DFT results

* NbO₈TaV₂ (space group Cmm2, no. 35), ferromagnetic: r²SCAN cell volume per atom 11.0 Å^3/atom
* Cr2ZrS4 (space group C2/m), spins alternating (010) planes: r²SCAN cell volume per atom 18.4 Å^3/atom